Simulation summary

* low quartz (silicon dioxide), gallium-tin pair (Ga_Si–Sn_Si): PBE0 (0/1-) CTL above the VBM 1.98 eV